Simulation summary

Ca2BiS (R-3m), P substituting for S, 1 in 7; PBEsol; substitution energy 1.52 eV
cadmium silicon diphosphide chalcopyrite, Pd replacing Cd, 1 out of 10; PBEsol; substitution energy 0.38 eV
FeAl6 (Cmcm, No. 63), Ga replacing Al (site 2 of 3), 1 out of 24; r2SCAN; substitution energy 0.19 eV
chalcopyrite cadmium germanium diphosphide (I-42d, No. 122), Nb replacing Ge, 1 out of 8; BEEF-vdW (remark: doubtful: it includes the strain energy of another functional's geometry); substitution energy 0.23 eV
MgPt8 (I4/mmm, No. 139), Cu replacing Pt (next to 1 Mg and 11 Pt), 1 out of 24; r2SCAN; substitution energy 0.03 eV
Nb3V2C2N3 (P3m1), Mo substituting for Nb (site 1 of 3), 1 in 12; optB88-vdW (remark: doubtful: it includes the strain energy of another functional's geometry); substitution energy 0.20 eV
Te2SeO7, vanadium replacing Te in a sheet, 1 out of 8; PBEsol; substitution energy -3.15 eV
palladium diselenide (P21/c, No. 14), Pt replacing Pd, 1 out of 12; HSE06 (remark: doubtful: it includes the strain energy of another functional's geometry); substitution energy -0.08 eV